At the r2SCAN shifted to the HSE06 gap level, Bi<sub>2</sub>Li<sub>3</sub>S<sub>6</sub>Sm in No. 12 shows a RI (λ = 589 nm, ⊥ ab plane) of 2.94, an index of refraction along a at a wavelength of 589 nm of 3.11 and a n<sub>b</sub>(589 nm) of 3.12.
At the r2SCAN+rVV10 shifted to the HSE06 gap level, C18H16ClN3O2 in P-1 shows a refractive index n at 23° from [100] (λ = 589 nm) of 1.69, a 589 nm refractive index along an indicatrix axis inclined at 38° to b of 1.77 and a principal index of refraction at λ = 589 nm with vibration direction 23° from c of 2.01.
At the r2SCAN shifted to the HSE06 gap level, HLi<sub>7</sub>N<sub>2</sub> in No. 166 shows an ordinary refractive index at 589 nm of 2.31 and a RI at 589 nm (along c) of 2.34.
At the r2SCAN+U+rVV10 shifted to the HSE06 gap level, BaCl<sub>5</sub>Ni in No. 71 shows an index of refraction along a at a wavelength of 589 nm of 1.95, a n<sub>b</sub>(589 nm) of 2.65 and a RI at 589 nm (along c) of 2.89.